Li3Y2IrI4 (R-3m) by r²SCAN+rVV10 -> current spin polarization (I_maj − I_min)/(I_maj + I_min) 0.0 %, rms electron velocity at the Fermi level 4.40 10⁵ m/s, lowest Drude plasma frequency in any crystal direction 0.02 eV, ρλ product 166.6 10⁻¹⁶ Ω m², resistivity times electron mean free path along the axis where the product is smallest 111.1 10⁻¹⁶ Ω m², maximum plasma frequency over all directions 1.42 eV
strontium indium nitride (Sr4In2N) (I41/amd, no. 141) by r²SCAN+rVV10 -> current spin polarization (I_maj − I_min)/(I_maj + I_min) 0.0 %, rms electron velocity at the Fermi level 3.18 10⁵ m/s, lowest Drude plasma frequency in any crystal direction 1.10 eV, ρλ product 40.6 10⁻¹⁶ Ω m², resistivity times electron mean free path along the axis where the product is smallest 29.5 10⁻¹⁶ Ω m², ρ0λ along the worst transport axis 166.3 10⁻¹⁶ Ω m²